SiTiN₂ in No. 166; LDA; average DOS within approximately ±0.2 eV of the Fermi level 0.149 states/eV per atom